DFT results

zinc-blende SiGe (F-43m), interstitial C, an ordered alloy, charge +1, spin 1/2, about C2v symmetry, nucleus: Ge with 4 Si at 2.38 to 2.40 Å, 3.33 Å from the atom with the most spin, mean of 4 alike by DD-PBE0 on HSE06 geometries (remark: sensitive to the k-mesh; rough, as it's sensitive to the k-mesh; the isotropic part lacks core polarization) => ⁷³Ge Fermi contact hyperfine interaction -8.87 MHz, ⁷³Ge axial hyperfine parameter b (defined by A∥ = a + 2b) -2.29 MHz